Compound, System, Functional, Final length of the Si-O bond formed in the reaction [Å], Final length of the H-O bond formed in the reaction [Å]
(101) face of α-cristobalite (SiO2) bearing 4.9 single silanols (≡Si–OH) per square nanometre, "reaction O-SiH2(NHtBu)* + H2O2 → O-SiH(NHtBu)(OH)* + H2O (oxidant's insertion; following O-H* + SiH2(NHtBu)2 → O-SiH2(NHtBu)* + tBuNH2; the grafted Si is bonded to one O of the surface), slab area 1.63 nm² per cell", r²SCAN+rVV10, 1.63, 0.96